With r²SCAN+rVV10, we obtain for Ba2Al2GeSi in P-6m2 a ΔHf of -0.54 eV per atom.

Calculations on Ag3SBr3Cl in C2, #5 (nonmagnetic calculation) with r²SCAN+rVV10 yield a ΔHf of -0.38 eV per atom.

With r²SCAN+rVV10, we obtain for SrCa2I6 in P312 a ΔHf of -1.84 eV per atom.

Calculations on lithium tetrahydridogallate in I4_1/a, #88 with r²SCAN yield a ΔHf of -0.12 eV per atom.

Calculations on ZrOsP in P-62m with GGA-PBEsol yield a ΔHf of -1.01 eV per atom.

Calculations on CsLuCl3 in P6_3/mmc, #194 with r²SCAN+rVV10 yield a ΔHf of -2.27 eV per atom.

With r²SCAN+rVV10, we obtain for cubic palladium diselenide a ΔHf of -0.30 eV per atom.

With r²SCAN, we obtain for Na5CuPoO2 in P4/mmm, #123 a ΔHf of -1.17 eV per atom.

Calculations on SrHgO2 in R-3m with r²SCAN yield a ΔHf of -1.85 eV per atom.

Calculations on TiWTc2 in F-43m, #216 with r²SCAN yield a ΔHf of -0.16 eV per atom.

With r²SCAN, we obtain for NaBaPb3 in I4mm, #107 a ΔHf of -0.38 eV per atom.

Calculations on Zn3PIBr2 in Pm, #6 with r²SCAN+rVV10 yield a ΔHf of -0.68 eV per atom.

With r²SCAN, we obtain for Li5ZnAlSn in R3m, #160 a ΔHf of -0.29 eV per atom.

Calculations on BaHf4Se8 in R-3m, #166 with r²SCAN yield a ΔHf of -1.67 eV per atom.

Calculations on actinium oxybromide in P4/nmm, #129 with GGA-PBEsol yield a ΔHf of -3.03 eV per atom.

With r²SCAN, we obtain for Li2Cu3Be in R-3m a ΔHf of -0.03 eV per atom.

Calculations on LiNi2Ga3 in Immm, #71 with r²SCAN yield a ΔHf of -0.36 eV per atom.

Calculations on wurtzite BeS in P63mc with HSE yield a ΔHf of -1.19 eV per atom. In experiments on BeS (F-43m), the formation enthalpy is -233.9 kJ/mol, or -1.212 eV/atom (298 K).

Calculations on RuCu2Be3 in P4/mmm, #123 with r²SCAN yield a ΔHf of -0.15 eV per atom.

With r²SCAN, we obtain for Ca2Sn3O8 in C2/m, #12 a ΔHf of -2.34 eV per atom.

With r²SCAN, we obtain for Li10Zn4O9 in P4_2/nmc, #137 a ΔHf of -1.88 eV per atom.

Calculations on dilithium tetrachlorozincate in Fd-3m, #227 with r²SCAN+rVV10 yield a ΔHf of -1.83 eV per atom.

With r²SCAN, we obtain for ScCuBe2 in Cmcm, #63 a ΔHf of -0.12 eV per atom.

Calculations on Li2AgBiSe3 in Cc, #9 with r²SCAN+rVV10 yield a ΔHf of -0.74 eV per atom.